Within r2SCAN meta-GGA, Ca2La3Ge5 (P63/mmc) is found to have a magnetic moment of 0.00 Bohr magnetons per atom. Within r2SCAN+rVV10, Al₂TeSe (P6₃mc, #186) is found to have a magnetic moment of 0.00 Bohr magnetons per atom. Mn₃HTe₂Br (P222₁, #17) was studied in r2SCAN+rVV10, where its magnetic moment equals 0.00 Bohr magnetons per atom. GeNb₂O₅ (P1, #1) was studied in r2SCAN meta-GGA, where its magnetic moment equals 0.00 Bohr magnetons per atom. AlGe₃N₅ (P2₁, #4) was studied in r2SCAN meta-GGA, where its magnetic moment equals 0.00 Bohr magnetons per atom. Zn₂AlO₂(AsO₄) (P2₁/c, #14) was studied in r2SCAN+rVV10, where its magnetic moment equals 0.00 Bohr magnetons per atom. W₃SiN₆ (P6₃/mcm, #193) was studied in r2SCAN meta-GGA, where its magnetic moment equals 0.00 Bohr magnetons per atom. Co₃In₃P₄ (Pmn2₁, #31) was studied in r2SCAN+rVV10 (remark: the magnetic order is undecided), where its magnetic moment equals 0.02 Bohr magnetons per atom.